## tetragonal Co$_{2}$CuNbTi in P4$_{2}$/mnm
optPBE-vdW results
density of states within about 0.4 eV of the Fermi energy: 0.860 states/eV per atom

## tetragonal AlPd$_{6}$Ta in P4/mmm
HSE06 results
remark: doubtful: it includes the strain energy of another functional's geometry
formation energy per atom: -0.74 eV/atom

## monoclinic Mg$_{4}$SSe$_{2}$Te in C2
DD-r2SCANH results
calculated band gap E$_{g}$: 4.00 eV

## hexagonal AgSnSr in P$\bar{6}$2m
PET-MAD-S 1.6 (machine-learned potential) results
atomic volume: 27.0 Å3/atom